Simulation summary

Calculations on a neutral Sn vacancy (6-fold site) in SrSn2Te3 in Pmc21 (24-atom cell) with r2SCAN meta-GGA yield an average nearest-neighbor outward relaxation at the defect site of 0.058 Å and a max. displacement of host atoms of 0.315 Å.
With r2SCAN meta-GGA, we obtain for neutral Fe on the Ru site in HfRuFeGa in F$\bar{4}$3m (simulation box of 32 atoms) (remark: doubtful) an average nearest-neighbor outward relaxation at the defect site of -0.009 Å and a max. displacement of host atoms of 0.024 Å.
Calculations on a neutral vacancy on the Rb sublattice (site 2 of 2) in Rb$_2$Sn$_2$O$_3$ in R$\bar{3}$m (simulation box of 28 atoms) with r2SCAN meta-GGA yield an average nearest-neighbor outward relaxation at the defect site of 0.152 Å and a max. displacement of host atoms of 0.156 Å.
With r2SCAN meta-GGA, we obtain for a neutral vacancy on the In sublattice (site 2 of 2) in Ag$_{15}$In$_4$Sn in P4/mmm (simulation box of 40 atoms) an average nearest-neighbor outward relaxation at the defect site of -0.060 Å and a max. displacement of host atoms of 0.097 Å.
With r2SCAN meta-GGA, we obtain for neutral Ir on the Fe site in TiMnFe$_2$Ir$_2$Al$_2$ in P$\bar{4}$m2 (simulation box of 32 atoms) (remark: doubtful) an average nearest-neighbor outward relaxation at the defect site of 0.020 Å and a max. displacement of host atoms of 0.057 Å.
Calculations on a neutral vacancy on the Si sublattice in Mg$_2$RhSi in P6$_3$/mmc (simulation box of 32 atoms) with r2SCAN meta-GGA yield an average nearest-neighbor outward relaxation at the defect site of 0.132 Å and a max. displacement of host atoms of 0.178 Å.
With r2SCAN meta-GGA, we obtain for a neutral vacancy on the Ag sublattice (site 1 of 2) in Ag$_4$Zn$_3$ in I4/mmm (simulation box of 35 atoms) an average nearest-neighbor outward relaxation at the defect site of -0.117 Å and a max. displacement of host atoms of 0.334 Å.
Calculations on a neutral vacancy on the Co sublattice (next to 6 Co, 7 Ga and 1 Sn) in Co$_4$Ga$_3$Sn in R$\bar{3}$m (simulation box of 32 atoms) with r2SCAN meta-GGA (remark: doubtful) yield an average nearest-neighbor outward relaxation at the defect site of -0.016 Å and a max. displacement of host atoms of 0.182 Å.
Calculations on a neutral Sb-on-Se antisite (site 1 of 2) in La4SnSbSe2 in P2/m (32-atom cell) with r2SCAN meta-GGA yield an average nearest-neighbor outward relaxation at the defect site of 0.043 Å and a max. displacement of host atoms of 0.045 Å.
Calculations on a neutral vacancy on the Ga sublattice in VCuGa$_2$ in P4/mmm (simulation box of 32 atoms) with r2SCAN meta-GGA yield an average nearest-neighbor outward relaxation at the defect site of -0.041 Å and a max. displacement of host atoms of 0.125 Å.
With r2SCAN meta-GGA, we obtain for a neutral vacancy on the Sn sublattice in ordered ZnSn$_{0.5}$Si$_{0.5}$N$_2$ in I$\bar{4}$ (simulation box of 40 atoms) an average nearest-neighbor outward relaxation at the defect site of 0.204 Å and a max. displacement of host atoms of 0.207 Å.
Calculations on a neutral Ge vacancy (5-fold site) in Zr3Ge3N8 in Imm2 (28-atom cell) with r2SCAN meta-GGA yield an average nearest-neighbor outward relaxation at the defect site of 0.577 Å and a max. displacement of host atoms of 0.743 Å.
With r2SCAN meta-GGA, we obtain for a neutral vacancy on the S sublattice (next to 2 Cu) in Ba$_2$Cu$_2$HfS$_5$ in C2/m (simulation box of 30 atoms) an average nearest-neighbor outward relaxation at the defect site of 0.128 Å and a max. displacement of host atoms of 0.136 Å.
With r2SCAN meta-GGA, we obtain for neutral Si on the Al site (3-fold site) in Hf$_2$Al$_2$Si$_2$C$_5$ in R3m (simulation box of 44 atoms) an average nearest-neighbor outward relaxation at the defect site of -0.086 Å and a max. displacement of host atoms of 0.103 Å.
Calculations on a neutral Zr vacancy (next to 1 C and 2 O) in Zr4CO in P2/m (24-atom cell) with r2SCAN meta-GGA yield an average nearest-neighbor outward relaxation at the defect site of 0.142 Å and a max. displacement of host atoms of 0.158 Å.
Calculations on neutral Te on the Se site (site 2 of 2) in Pb$_7$S$_2$Se$_3$Te$_2$ in P$\bar{1}$ (simulation box of 28 atoms) with r2SCAN meta-GGA yield an average nearest-neighbor outward relaxation at the defect site of 0.091 Å and a max. displacement of host atoms of 0.106 Å.
With r2SCAN meta-GGA, we obtain for a neutral vacancy on the In sublattice (site 2 of 4) in ordered InP$_{0.625}$As$_{0.25}$Sb$_{0.125}$ in Amm2 (simulation box of 32 atoms) an average nearest-neighbor outward relaxation at the defect site of -0.654 Å and a max. displacement of host atoms of 2.369 Å.
With r2SCAN meta-GGA, we obtain for a neutral Sn-on-Al antisite in Ba3Al2Sn3 in P21/m (32-atom cell) an average nearest-neighbor outward relaxation at the defect site of 0.117 Å and a max. displacement of host atoms of 0.196 Å.
With r2SCAN meta-GGA, we obtain for a neutral vacancy on the As sublattice (next to 3 Al and 1 In) in InGaAlAs$_3$ in P3m1 (simulation box of 24 atoms) an average nearest-neighbor outward relaxation at the defect site of -0.163 Å and a max. displacement of host atoms of 0.875 Å.
Calculations on a neutral Al vacancy in LaAlGe in P-6m2 (24-atom cell) with GGA-PBEsol yield an average nearest-neighbor outward relaxation at the defect site of -0.118 Å and a max. displacement of host atoms of 0.118 Å.
With r2SCAN meta-GGA, we obtain for a neutral vacancy on the Zr sublattice (20-fold site) in Zr$_3$Pd$_2$Zn$_7$ in C2/m (simulation box of 36 atoms) an average nearest-neighbor outward relaxation at the defect site of 0.014 Å and a max. displacement of host atoms of 0.062 Å.
Calculations on a neutral vacancy on the Co sublattice in TaCo$_4$Ag in F$\bar{4}$3m (simulation box of 24 atoms) with GGA-PBEsol yield an average nearest-neighbor outward relaxation at the defect site of -0.064 Å and a max. displacement of host atoms of 0.072 Å.
With r2SCAN meta-GGA, we obtain for a neutral vacancy on the Sn sublattice (site 2 of 4) in Sn$_4$Ge$_2$STe$_5$ in P3m1 (simulation box of 36 atoms) an average nearest-neighbor outward relaxation at the defect site of 0.003 Å and a max. displacement of host atoms of 0.165 Å.
Calculations on a neutral vacancy on the Mo sublattice (site 3 of 3) in Hf$_2$TiMo$_3$N$_6$ in P1 (simulation box of 36 atoms) with r2SCAN meta-GGA yield an average nearest-neighbor outward relaxation at the defect site of 0.122 Å and a max. displacement of host atoms of 0.278 Å.